DFT results

Formula, Symmetry, System, Method, DOS near EF (about ±0.4 eV) [states/eV per atom]
Au2In2SnBi, "R3m, No. 160", "neutral Sn-on-Bi antisite, supercell of 24 atoms", r2SCAN meta-GGA, 0.364
ordered Ge3.5Si2.5C, "R3m, No. 160", "neutral vacant Si site (next to 4 Ge), supercell of 42 atoms", r2SCAN meta-GGA, 0.155